First-principles data

Mo4S2Te5Se [Pm]
functional: SCAN+rVV10
energy of mixing from Mo2STe3 and Mo2SSe3 in the Pmn21 structure: 1.192 meV/atom

ordered MoS0.5Te0.25Se1.25 [No. 6]
functional: DFT-HSE06
remark: doubtful: it includes the strain energy of another functional's geometry
energy of mixing from Mo2STe3 and Mo2SSe3 in the Pmn21 structure: 7.412 meV/atom